Computed values

Sc3TcGa2 (P-3m1) was studied in DFT (r2SCAN), where its bulk modulus equals 108 GPa. Bi1 In3 S6 (P21/m) was studied in r2SCAN+rVV10, where its density equals 5.60 g/cm³ and its cohesive energy equals 3.55 eV/atom. Within DFT (r2SCAN), the (111) surface plane of Al16 Rh7 Zr6 (Fm-3m) is found to have an adsorption energy of H by r2SCAN of -1.431 eV, an adsorption energy of CO by r2SCAN of -3.16 eV and an adsorption energy of H less that of CO by r2SCAN of 1.73 eV. Within r2SCANh, Cu18 La1 O36 Sc17 (P-3m1) is found to have a volume of 12.9 Å³ per atom.